the gas-phase reaction CoCp(CO)2 + SiCl(OSiH3)3 → CoCl(CO)2 + Si(OSiH3)3(cyclo[CHCHCHCHCH]), second reactant: a molecular model of a chloride; surface modeled: silica by transition-state theory with Eckart tunneling on r2SCAN-D4//ωB97X-D3(BJ) (remark: not checked against measurements; needs a change of spin, so may be far slower) => log10 of the triplet-channel high-pressure limiting rate coefficient in cm³ molecule⁻¹ s⁻¹ at 100 °C -42.5, log10 of the triplet-channel high-pressure limiting rate coefficient in cm³ molecule⁻¹ s⁻¹ at 200 °C -37.0, log10 of the triplet-channel high-pressure limiting rate coefficient in cm³ molecule⁻¹ s⁻¹ at 300 °C -33.4, log10 of the triplet-channel high-pressure limiting rate coefficient in cm³ molecule⁻¹ s⁻¹ at 400 °C -30.7
gas-phase reaction RuCp2 + Si(OH)4 → Ru(OSi(OH)3)Cp + CpH, second reactant: a molecular model of a silanol, in a model with no Si-H; surface modeled: silica by transition-state theory with Eckart tunneling on PBE0-D3(BJ)//ωB97X-D3(BJ) (remark: not checked against measurements) => log10 rate constant (cm3 molecule-1 s-1, 100 °C, high-P limit) -40.8, log10 rate constant (cm3 molecule-1 s-1, 200 °C, high-P limit) -34.5, log10 rate constant (cm3 molecule-1 s-1, 300 °C, high-P limit) -31.0, log10 rate constant (cm3 molecule-1 s-1, 400 °C, high-P limit) -28.5
the gas-phase protolysis WCl6 + CH3CH(CH3)OH → W(CH3CH(CH3)O)Cl5 + HCl by transition-state theory with Eckart tunneling on r2SCAN-D4//ωB97X-D3(BJ) (ωB97X-V for some structures) (remark: the same calculation in ωB97M-V missed its lab check on rates) => log10 rate constant (cm3 molecule-1 s-1, 100 °C, high-P limit) -22.8, log10 rate constant (cm3 molecule-1 s-1, 200 °C, high-P limit) -21.1, log10 rate constant (cm3 molecule-1 s-1, 300 °C, high-P limit) -20.0, log10 rate constant (cm3 molecule-1 s-1, 400 °C, high-P limit) -19.2
gas-phase reaction WF6 + Si(OH)2(OSiH3)2 → W(OSi(OH)(OSiH3)2)F5 + HF, second reactant: a molecular model of a geminal silanol; surface modeled: silica by transition-state theory with Eckart tunneling on PW6B95-D3(BJ)//ωB97X-D3(BJ) (remark: not checked against measurements) => log10 rate constant (cm3 molecule-1 s-1, 100 °C, high-P limit) -23.2, log10 rate constant (cm3 molecule-1 s-1, 200 °C, high-P limit) -21.7, log10 rate constant (cm3 molecule-1 s-1, 300 °C, high-P limit) -20.7, log10 rate constant (cm3 molecule-1 s-1, 400 °C, high-P limit) -20.0
gas-phase protolysis RuCp2 + N2H4 → Ru(NH2NH)Cp + CpH by transition-state theory with Eckart tunneling on PW6B95-D3(BJ)//ωB97X-D3(BJ) (remark: the same calculation in ωB97M-V missed its lab check on rates; part of the path wasn't followed, so the barrier may be higher) => log10 rate constant (cm3 molecule-1 s-1, 100 °C, high-P limit) -42.2, log10 rate constant (cm3 molecule-1 s-1, 200 °C, high-P limit) -36.2, log10 rate constant (cm3 molecule-1 s-1, 300 °C, high-P limit) -32.2, log10 rate constant (cm3 molecule-1 s-1, 400 °C, high-P limit) -29.4
gas-phase reaction MoH2Cp2 + Si(OH)(NH2)3 → MoH2(OSi(NH2)3)Cp + CpH, second reactant: a molecular model of a silanol on nitride; surface modeled: silicon nitride by transition-state theory with Eckart tunneling on ωB97M-V//ωB97X-D3(BJ) (remark: not checked against measurements) => log10 rate constant (cm3 molecule-1 s-1, 100 °C, high-P limit) -39.5, log10 rate constant (cm3 molecule-1 s-1, 200 °C, high-P limit) -34.7, log10 rate constant (cm3 molecule-1 s-1, 300 °C, high-P limit) -31.5, log10 rate constant (cm3 molecule-1 s-1, 400 °C, high-P limit) -29.3
gas-phase reaction Hf(CH3O)3Cp + SiH(NH2)3 → HfH(CH3O)3 + Si(NH2)3(cyclo[CHCHCHCHCH]), second reactant: a molecular model of a hydride on nitride; surface modeled: silicon nitride by transition-state theory with Eckart tunneling on r2SCAN-D4//ωB97X-D3(BJ) (remark: not checked against measurements; another of the model's groups binds in the highest saddle, which may lie too low) => log10 rate constant (cm3 molecule-1 s-1, 100 °C, high-P limit) -30.0, log10 rate constant (cm3 molecule-1 s-1, 200 °C, high-P limit) -27.2, log10 rate constant (cm3 molecule-1 s-1, 300 °C, high-P limit) -25.3, log10 rate constant (cm3 molecule-1 s-1, 400 °C, high-P limit) -24.0
the gas-phase ligand exchange SiH(CH3)3 + AlH3 → SiH2(CH3)2 + AlH2(CH3) by transition-state theory with Eckart tunneling on PBE0-D3(BJ)//ωB97X-D3(BJ) (remark: not checked against measurements) => log10 rate constant (cm3 molecule-1 s-1, 100 °C, high-P limit) -23.1, log10 rate constant (cm3 molecule-1 s-1, 200 °C, high-P limit) -21.1, log10 rate constant (cm3 molecule-1 s-1, 300 °C, high-P limit) -19.8, log10 rate constant (cm3 molecule-1 s-1, 400 °C, high-P limit) -18.8
the gas-phase ligand exchange Rh(CH2CHCH2)3 + BCl3 → Rh(CH2CHCH2)2Cl + BCl2CH2CHCH2 by transition-state theory with Eckart tunneling on ωB97M-V//ωB97X-D3(BJ) (remark: not checked against measurements; overstated, as the saddle lies below the reactants) => log10 rate constant (cm3 molecule-1 s-1, 100 °C, high-P limit) -14.0, log10 rate constant (cm3 molecule-1 s-1, 200 °C, high-P limit) -14.4, log10 rate constant (cm3 molecule-1 s-1, 300 °C, high-P limit) -14.6, log10 rate constant (cm3 molecule-1 s-1, 400 °C, high-P limit) -14.7
gas-phase reaction NbI5 + HCl → NbClI4 + HI by transition-state theory with Eckart tunneling on PW6B95-D3(BJ)//ωB97X-D3(BJ) (remark: the same calculation in ωB97M-V missed its lab check on rates) => log10 rate constant (cm3 molecule-1 s-1, 100 °C, high-P limit) -15.8, log10 rate constant (cm3 molecule-1 s-1, 200 °C, high-P limit) -15.3, log10 rate constant (cm3 molecule-1 s-1, 300 °C, high-P limit) -14.9, log10 rate constant (cm3 molecule-1 s-1, 400 °C, high-P limit) -14.6
gas-phase oxidative addition RhCp + CH3OH → RhH(CH3O)Cp by transition-state theory with Eckart tunneling on r2SCAN-D4//ωB97X-D3(BJ) (remark: the same calculation in ωB97M-V missed its lab check on rates; needs a change of spin, so may be far slower; may be far slower at low pressure) => log10 of the HPL rate coefficient (cm³ molecule⁻¹ s⁻¹) on the singlet PES at 100 °C -9.8, log10 of the HPL rate coefficient (cm³ molecule⁻¹ s⁻¹) on the singlet PES at 200 °C -10.6, log10 of the HPL rate coefficient (cm³ molecule⁻¹ s⁻¹) on the singlet PES at 300 °C -11.3, log10 of the HPL rate coefficient (cm³ molecule⁻¹ s⁻¹) on the singlet PES at 400 °C -11.7
gas-phase reaction Si(CH3)4 + HCl → SiCl(CH3)3 + CH4 by transition-state theory with Eckart tunneling on CCSD(T)//ωB97X-D3(BJ) (remark: the same calculation in ωB97M-V missed its lab check on rates) => log10 rate constant (cm3 molecule-1 s-1, 100 °C, high-P limit) -35.7, log10 rate constant (cm3 molecule-1 s-1, 200 °C, high-P limit) -30.8, log10 rate constant (cm3 molecule-1 s-1, 300 °C, high-P limit) -27.6, log10 rate constant (cm3 molecule-1 s-1, 400 °C, high-P limit) -25.3